DFT results

We ran DD-PBE0 on HSE06 geometries on Ti on Hf's site next to interstitial O in monoclinic HfO2 (space group P21/c) (charge +1, spin 1/2, about C1 symmetry, nucleus: O with 2 Hf at 2.05 to 2.07 Å and 1 Ti at 2.08 Å, 3.19 Å from the atom with the most spin) (remark: the sign means little, as η is near 1) and found that its quadrupolar coupling constant χ of oxygen-17 is 1.88 MHz.